compound	space group	theory	bulk modulus B [GPa]
Ca<sub>2</sub>HgSe<sub>3</sub>	#9	r2SCAN+rVV10	40